r²SCAN predicts that a Ge_2Si≡Ge• centre near the interface of SiO2 on relaxed Si0.25Ge0.75(001) (0.5 Å into the Si0.25Ge0.75 from interface 2, total charge 0, reaction: Ge-H → bare Ge + H in a nearby bond) (remark: one path at one site in one model; the same calculation in HSE06 missed its lab check) has a reaction energy (final less initial state) of 1.33 eV. RPBE gives an O vacancy near the SiO2/polar-GaN interfaces (3.0 Å into the amorphous SiO2 from interface 1, the Ga face, (0001), of GaN against SiO2, total charge 0, reaction: among the atoms of Si-Si + a free H atom, a step that breaks Ga-O and forms Si-H) (remark: one path at one site in one model; the start was held apart, and is no minimum; not checked against measurements) a reaction energy (final less initial state) of -0.57 eV. HISS predicts that an O vacancy near the interface of SiO2 on the polar faces of 4H-SiC (3.5 Å into the amorphous SiO2 from interface 1, the Si face, (0001), of 4H-SiC against SiO2, total charge 0, reaction: Si-Si + NH3 → Si-NH2 + H-Si) (remark: one path at one site in one model; the bonds that change differ from those named; not checked against measurements) has a reaction energy (final less initial state) of -0.59 eV. RPBE predicts that an O vacancy near the a-HfO2/monolayer-WS2 interface (3.2 Å into the amorphous HfO2 from interface 1, total charge 0, reaction: among the atoms of the O vacancy + H2, a step that breaks Hf-H and forms Hf-H) (remark: one path at one site in one model; the start was held apart, and is no minimum; not checked against measurements) has a reaction energy (final less initial state) of -1.23 eV.